First-principles data

With hybrid DFT (HSE06), we obtain for P(O) in alpha-quartz silica (charge 0, spin 1/2, about C1 symmetry, nucleus: O with 2 Si at 1.61 Å, 3.08 Å from the atom with the most spin) a principal component of A(¹⁷O) with the smallest absolute value of -10.8 MHz, a ¹⁷O principal hyperfine coupling constant (middle by magnitude) of -10.8 MHz, a principal component of A(¹⁷O) with the largest absolute value of -18.7 MHz and a core correction A_1c to the ¹⁷O Fermi-contact hyperfine coupling of 1.77 MHz. Calculations on V(Al) in theta-alumina (charge +2, spin 3/2, on the Al site with 4 O at a mean 1.77 Å, about C1 symmetry, nucleus: O with 3 Al at 1.79 to 1.93 Å, 4.73 Å from the atom with the most spin) with hybrid DFT (HSE06) (remark: a lower, rearranged state exists; the state is in doubt; the ground state is unsure) yield a principal component of A(¹⁷O) with the smallest absolute value of 9.96 MHz, a ¹⁷O principal hyperfine coupling constant (middle by magnitude) of 10.3 MHz, a principal component of A(¹⁷O) with the largest absolute value of -64.7 MHz and a core correction A_1c to the ¹⁷O Fermi-contact hyperfine coupling of 21.0 MHz.